crystal; case; functional; remark; result
the reaction SiH2Cl2* → SiH2Cl* + Cl* on Co/Si-terminated CoSi(100) precovered with 2.6 acac per nm²; 1.56 nm² cell, acac: acetylacetonate; RPBE//rev-vdW-DF2; "the barrier may be too low, as DFT didn't follow the whole path; it binds differently on the clean surface; the clean surface's cell may differ in width"; transition-state destabilisation relative to the clean surface, both energies referenced to the gas (positive = less stable) 2.03 eV
oxygen vacancy in amorphous indium–titanium oxide (In:Ti atomic ratio 5:1); avg. over sites; DD-PBE0; "a learned potential made the glass; not checked against measurements"; lowest single-hop vacancy migration barrier, charge +2 0.54 eV